rhombohedral ordered Sr₀.₅Ca₀.₅Br₂(112̄0) surface [R3̄m], 5.2 Å slab by RPBE -> CBM depth below vacuum 2.14 eV
stishovite (silicon dioxide), (100) facet, 6.4 Å slab by HSE06@PBE -> CBM depth below vacuum 3.60 eV [experimental value: SiO2 (phase not stated): electron affinity 0.9 eV]
O3-sodium cobalt oxide(112̄0) surface [R3̄m], 4.3 Å slab by PBE+U -> CBM depth below vacuum 3.24 eV
zircon-type gadolinium orthovanadate(110) surface, 10.3 Å slab by LAK -> CBM depth below vacuum 4.70 eV
trigonal CdMgSTe(112̄0) surface [P3m1], 8.6 Å slab by PBEsol -> CBM depth below vacuum 3.96 eV
GaCl2 [Pnna], (001) surface, 4.7 Å film by HSE06@PBE -> CBM depth below vacuum 2.38 eV
orthorhombic ordered W₀.₅Mo₀.₅O₃ [Pmc2₁], 2D form, 2-layer-thick film by LDA (remark: doubtful) -> CBM depth below vacuum 8.47 eV
hexagonal bismuth telluride chloride [P6₃mc], 2D form, 3-layer-thick film by LDA (remark: doubtful) -> CBM depth below vacuum 6.85 eV